Simulation summary

hexagonal gadolinium trihydride (P-3c1)
functional: r2SCAN
net magnetic moment μ: 0.00 μB per atom

ZnMn2SnO6 (R3)
functional: r²SCAN+U
net magnetic moment μ: 0.80 μB per atom

Hg-1223 (Hg-1223)
functional: r2SCAN
net magnetic moment μ: 0.00 μB per atom

Mg1 N1 Sc2 (P63/mmc)
functional: r2SCAN
net magnetic moment μ: 0.00 μB per atom

BaSrMn2O6 (P63/mmc)
functional: r²SCAN+U
net magnetic moment μ: 0.00 μB per atom

O9 V4 (Pnma)
functional: r²SCAN+U
net magnetic moment μ: 0.15 μB per atom

O4 P1 Ru1 (Cmcm)
functional: r2SCAN
net magnetic moment μ: 0.00 μB per atom

Ag1 O6 Pd1 Te1 (P-31c)
functional: r2SCAN
net magnetic moment μ: 0.11 μB per atom